Within r2SCAN meta-GGA, scandium diffusion via vacancies in NbSi2 in P6_222 (on Nb's site, paired with a vacancy of Nb) (remark: this method missed its lab check; an upper bound) is found to have an activation energy of diffusion at a fixed vacancy concentration of 4.61 eV.
Antimony diffusion via vacancies in RuSi in Pm-3m (on Si's site, paired with a vacancy of Si) was studied in RPBE on r²SCAN geometries (remark: the same calculation in r2SCAN missed its lab check), where its activation energy of diffusion at a fixed vacancy concentration equals 2.03 eV.
Within r2SCAN meta-GGA, Zn migration by the vacancy mechanism in NbC in Fm-3m (on C's site, paired with a vacancy of C) (remark: this method missed its lab check) is found to have an activation energy of diffusion at a fixed vacancy concentration of 2.64 eV.
Within optB86b-vdW on r²SCAN geometries, antimony diffusion via vacancies in WC in P-6m2 (on C's site, paired with a vacancy of C) (remark: the same calculation in r2SCAN missed its lab check) is found to have an activation energy of diffusion at a fixed vacancy concentration of 3.70 eV.
Ruthenium diffusion via vacancies in Ni2Al3 in P-3m1 (on Ni's site, paired with a vacancy of Ni) was studied in PBEsol on r²SCAN geometries (remark: the same calculation in r2SCAN missed its lab check; the whole cell distorts, so it may depend on the cell's size), where its activation energy of diffusion at a fixed vacancy concentration equals 2.52 eV.
Germanium diffusion via vacancies in ZrSi2 in Cmcm (on Si's site, paired with a vacancy of Si, axes c < a < b) was studied in r2SCAN meta-GGA (remark: this method missed its lab check), where its activation energy of diffusion at a fixed vacancy concentration equals 1.25 eV.
Iridium diffusion via vacancies in TiSi2 in Fddd (on Ti's site, paired with a vacancy of Ti, axes a < b < c) was studied in RPBE on r²SCAN geometries (remark: the same calculation in r2SCAN missed its lab check; an upper bound), where its activation energy of diffusion at a fixed vacancy concentration equals 3.38 eV.
Within optB86b-vdW on r²SCAN geometries, K migration by the vacancy mechanism in WSi2 in I4/mmm (on Si's site, paired with a vacancy of Si) (remark: the same calculation in r2SCAN missed its lab check; may not be converged with the cell's size) is found to have an activation energy of diffusion at a fixed vacancy concentration of 0.31 eV.
Within optB86b-vdW on r²SCAN geometries, magnesium diffusion via vacancies in IrAl in Pm-3m (on Ir's site, paired with a vacancy of Ir) (remark: the same calculation in r2SCAN missed its lab check; an upper bound) is found to have an activation energy of diffusion at a fixed vacancy concentration of 4.51 eV.
Within optB86b-vdW on r²SCAN geometries, Sc migration by the vacancy mechanism in TaN in P-62m (on Ta's site, paired with a vacancy of Ta) (remark: the same calculation in r2SCAN missed its lab check; may not be converged with the cell's size) is found to have an activation energy of diffusion at a fixed vacancy concentration of 4.18 eV.
Within optB86b-vdW on r²SCAN geometries, niobium diffusion via vacancies in V2AlC in P6_3/mmc (on Al's site, paired with a vacancy of Al) (remark: the same calculation in r2SCAN missed its lab check) is found to have an activation energy of diffusion at a fixed vacancy concentration of 1.06 eV.
Cobalt diffusion via vacancies in ScAl in Pm-3m (on Al's site, paired with a vacancy of Al) was studied in RPBE on r²SCAN geometries (remark: the same calculation in r2SCAN missed its lab check; the whole cell distorts, so it may depend on the cell's size; an upper bound), where its activation energy of diffusion at a fixed vacancy concentration equals 2.27 eV.
Within optB86b-vdW on r²SCAN geometries, hafnium diffusion via vacancies in W2C in P-31m (on W's site, paired with a vacancy of W) (remark: the same calculation in r2SCAN missed its lab check) is found to have an activation energy of diffusion at a fixed vacancy concentration of 2.94 eV.
Within PBEsol on r²SCAN geometries, K migration by the vacancy mechanism in V2N in P-31m (on V's site, paired with a vacancy of V) (remark: the same calculation in r2SCAN missed its lab check) is found to have an activation energy of diffusion at a fixed vacancy concentration of 1.84 eV.
Rh migration by the vacancy mechanism in Ru2Al3 in I4/mmm (on Ru's site, paired with a vacancy of Ru) was studied in RPBE on r²SCAN geometries (remark: the same calculation in r2SCAN missed its lab check; an upper bound), where its activation energy of diffusion at a fixed vacancy concentration equals 2.93 eV.
Beryllium diffusion via vacancies in OsAl in Pm-3m (on Os's site, paired with a vacancy of Os) was studied in optB86b-vdW on r²SCAN geometries (remark: the same calculation in r2SCAN missed its lab check; an upper bound), where its activation energy of diffusion at a fixed vacancy concentration equals 2.46 eV.
Within optB86b-vdW on r²SCAN geometries, lanthanum diffusion via vacancies in PtAl2 in Fm-3m (on Al's site, paired with a vacancy of Al) (remark: the same calculation in r2SCAN missed its lab check; may not be converged with the cell's size) is found to have an activation energy of diffusion at a fixed vacancy concentration of 0.07 eV.
Diffusion of the Pd_N-V_N complex in TiAlN2 in I4_1/amd (an ordered alloy) was studied in PBEsol on r²SCAN geometries (remark: the same calculation in r2SCAN missed its lab check), where its activation energy of diffusion at a fixed vacancy concentration equals 2.63 eV.
Within optB86b-vdW on r²SCAN geometries, palladium diffusion via vacancies in MoSi2 in I4/mmm (on Si's site, paired with a vacancy of Si) (remark: the same calculation in r2SCAN missed its lab check; may not be converged with the cell's size; an upper bound) is found to have an activation energy of diffusion at a fixed vacancy concentration of 0.77 eV.